{"compound": "trigonal Mg-Hf-Ni-Al compound MgHf2Ni4Al (10-10) surface", "space_group": "#164", "system": "thickness t = 7.1 Å", "method": "GGA-PBEsol", "density of electronic states g(E) within roughly 0.2 eV on either side of the Fermi level [states/eV per atom]": 0.614}
{"compound": "IrRh2In3", "space_group": "Cmmm", "system": "(010) surface, 13.1 Å film", "method": "r²SCAN+SOC", "density of electronic states g(E) within roughly 0.2 eV on either side of the Fermi level [states/eV per atom]": 0.496}
{"compound": "rhombohedral Sr-Ir-Zn-Ga compound SrIrZnGa", "space_group": "#160", "system": "V(Ir)⁰, 32-site supercell, all Δμ = 0 relative to the elemental phases", "method": "SevenNet-l3i5 (machine-learned potential)", "energy of formation [eV]": 1.13}
{"compound": "cubic gold", "space_group": "#229", "system": "Zr(Au), 1-in-32 replacement", "method": "r²SCAN+D3(BJ)-ATM", "density of electronic states g(E) within roughly 0.4 eV on either side of the Fermi level [states/eV per atom]": 0.269}
{"compound": "magnesium lanthanum iridium germanide MgLaIrGe2", "system": "thin (100)-oriented layer, ~12 Å thick, outermost La replaced by Y", "method": "GGA-PBEsol", "density of electronic states g(E) within roughly 0.2 eV on either side of the Fermi level [states/eV per atom]": 0.544}
{"compound": "tetragonal Li2CuAsS4", "space_group": "#121", "system": "Ni(Li), 1-in-8 replacement", "method": "r2SCAN meta-GGA", "substitution energy [eV]": 2.21}
{"compound": "MgCdZn2S4", "space_group": "I-42m", "method": "HSE06 hybrid DFT", "average volume per atom [Å³ per atom]": 21.9}
{"compound": "cubic hafnium ruthenium germanide HfRu2Ge (110) surface", "space_group": "#225", "system": "thickness t = 6.6 Å", "method": "BLYP", "remark": "doubtful", "density of electronic states g(E) within roughly 0.2 eV on either side of the Fermi level [states/eV per atom]": 0.705}
{"compound": "tetragonal hafnium titanium tantalum nitride Hf2TiTaN", "space_group": "#123", "system": "Ta(Ti)⁰, 30-site supercell, all Δμ = 0 relative to the elemental phases", "method": "GGA-PBEsol", "energy of formation [eV]": 0.51}
{"compound": "tetragonal Cs2IrCl4Br2 (100) surface", "space_group": "#139", "system": "thickness t = 14.8 Å", "method": "HSE06 hybrid DFT", "magnetization M [μB per atom]": 0.11}
{"compound": "hexagonal titanium diboride (10-11) surface", "system": "thickness t = 12.1 Å", "method": "MS0", "density of electronic states g(E) within roughly 0.2 eV on either side of the Fermi level [states/eV per atom]": 0.221}
{"compound": "trigonal Pb2CdSe2Te", "space_group": "#164", "system": "Cd(Pb)⁰, 24-site supercell", "method": "r2SCAN meta-GGA", "mean outward NN displacement Δr around the defect [Å]": -0.130, "greatest distance moved by any host atom [Å]": 0.187}
{"compound": "tetragonal Hf-Zr-Pt-Au compound HfZrPtAu", "space_group": "#99", "method": "r2SCAN meta-GGA", "a-axis length [Å]": 3.497, "length of lattice vector c [Å]": 6.245, "calculated density [g/cm^3]": 14.39, "average nearest-neighbour interatomic distance [Å]": 2.804, "average distance between Au and its 14 nearest neighbours [Å]": 3.101, "average distance between Pt and its 14 nearest neighbours [Å]": 3.092}
{"compound": "rhombohedral potassium sodium gold phosphide KNa2Au3P2", "space_group": "#166", "method": "GGA-PBEsol", "ΔH_f [eV/atom]": -0.42}
{"compound": "orthorhombic magnesium cadmium sulfide MgCdS2", "space_group": "#26", "method": "HSE06 hybrid DFT", "ΔH_f [eV/atom]": -1.18}
{"compound": "Ta4Pt4SiGe3", "space_group": "Pm", "method": "HSE06 hybrid DFT", "theoretical band gap [eV]": 0.00}
{"compound": "VNi3", "space_group": "Pmmn", "system": "(100) surface, 4.0 Å film", "method": "HSE12s", "density of electronic states g(E) within roughly 0.2 eV on either side of the Fermi level [states/eV per atom]": 0.512}
{"compound": "tetragonal Fe-Pt-Ni compound FePtNi2 (100) surface", "space_group": "#119", "system": "thickness t = 7.3 Å", "method": "mTASK", "magnetization M [μB per atom]": 1.36}
{"compound": "tetragonal lanthanum iridium tin antimonide La2Ir4Sn3Sb", "space_group": "#115", "system": "O(i)⁰, 30-site supercell", "method": "GGA-PBEsol", "density of electronic states g(E) within roughly 0.4 eV on either side of the Fermi level [states/eV per atom]": 0.464}
{"compound": "monoclinic lutetium scandium niobium oxide LuScNb2O8", "space_group": "#3", "method": "B3LYP", "theoretical band gap [eV]": 5.37}
{"compound": "Sn2Si5Ge7", "space_group": "P1", "system": "neutral Si-on-Sn antisite (site 1 of 2), 28-atom cell", "method": "r2SCAN meta-GGA", "mean outward NN displacement Δr around the defect [Å]": -0.170, "greatest distance moved by any host atom [Å]": 0.175}
{"compound": "tetragonal Ti-Ta-Ru-Co compound Ti3Ta2Ru4Co", "space_group": "#99", "system": "V(Ti)⁰ (next to 4 Co, 4 Ru, 1 Ta and 5 Ti), 40-site supercell", "method": "GGA-PBEsol", "density of electronic states g(E) within roughly 0.4 eV on either side of the Fermi level [states/eV per atom]": 0.728}
{"compound": "monoclinic manganese tantalum sulfide MnTa2S6", "space_group": "#12", "system": "two-dimensional crystal, 2 monolayers", "method": "rVV10", "average nearest-neighbour interatomic distance [Å]": 2.397, "vertical height h between the lowest and highest atoms [Å]": 9.081, "mean interlayer spacing ⟨d⟩ [Å]": 6.002}
{"compound": "monoclinic silver cadmium aluminum telluride AgCdAlTe3 (010) surface", "space_group": "#8", "system": "thickness t = 11.1 Å", "method": "HSE06 hybrid DFT", "surface formation energy [J/m²]": 0.23}
{"compound": "VHf2Se4S2", "space_group": "C2/m", "method": "r²SCAN+rVV10", "electron spin polarization in an energy window around E_F [%]": 70.51, "maximum site-projected spin moment [Bohr magnetons]": 1.371, "VHf2Se6–VHf2S6 mixing energy (P-31m endmembers as reference) [meV atom⁻¹]": 1.192}
{"compound": "monoclinic rubidium ozonide", "space_group": "#14", "method": "GGA-PBEsol", "density of electronic states g(E) within roughly 0.4 eV on either side of the Fermi level [states/eV per atom]": 0.632}
{"compound": "cubic Y-Sc-Ag-Zn compound YScAgZn (110) surface", "space_group": "#216", "system": "thickness t = 4.9 Å", "method": "r2SCAN meta-GGA", "density of electronic states g(E) within roughly 0.2 eV on either side of the Fermi level [states/eV per atom]": 0.862}
{"compound": "tetragonal Ca-Hf-Pd compound CaHfPd6", "space_group": "#123", "method": "HISS", "density of electronic states g(E) within roughly 0.4 eV on either side of the Fermi level [states/eV per atom]": 0.221}
{"compound": "monoclinic Cd4Zn2Se5Te", "space_group": "#8", "system": "V(Zn)⁰ (next to 2 Se and 2 Te), 36-site supercell, all Δμ = 0 relative to the elemental phases", "method": "r2SCAN meta-GGA", "energy of formation [eV]": 3.26}
{"compound": "orthorhombic Y-Ni-Cu compound YNiCu", "space_group": "#51", "method": "GGA-PBEsol", "density of electronic states g(E) within roughly 0.4 eV on either side of the Fermi level [states/eV per atom]": 0.697}
{"compound": "monoclinic WMo4S8Se2", "space_group": "#8", "system": "Re(Mo) (site 3 of 4), 1-in-12 replacement", "method": "DFT-LDA", "theoretical energy gap between occupied and unoccupied states [eV]": 0.000}
{"compound": "orthorhombic Mg-Pd-Au compound Mg3PdAu (110) surface", "space_group": "#63", "system": "thickness t = 9.0 Å", "method": "r2SCAN meta-GGA", "surface formation energy [J/m²]": 1.12}